Calculations on a pair made of a H interstitial and a Zn atom occupying an Al lattice site in alpha-alumina (charge +2, spin 1, about C1 symmetry, nucleus: Al with 6 O at 1.83 to 2.02 Å, 2.0 Å from the atom with the most spin) with PBEsol on HSE06 geometries (remark: the isotropic part lacks core polarization) yield an isotropic ²⁷Al hyperfine coupling a of -11.1 MHz and an axial ²⁷Al hyperfine coupling b (A∥ = a + 2b) of -0.32 MHz. With hybrid DFT (HSE06), we obtain for a pair made of a Ca atom occupying an Al lattice site and a B atom occupying an Al lattice site in wurtzite aluminum nitride (P6$_3$mc, no. 186) (charge 0, spin 1/2, about Cs symmetry, nucleus: Al with 4 N at 1.82 to 1.91 Å, 1.91 Å from the atom with the most spin, mean of 2 alike) (remark: the isotropic part lacks core polarization) an isotropic ²⁷Al hyperfine coupling a of -26.0 MHz and an axial ²⁷Al hyperfine coupling b (A∥ = a + 2b) of 1.27 MHz.